Calculated properties

Within DFT-PBE, Y$_{2}$Ca$_{2}$RbCsTe$_{6}$ (#38) ((1+1) SL) is found to have an average bond length from Rb to its 13 closest atoms of 4.291 Å.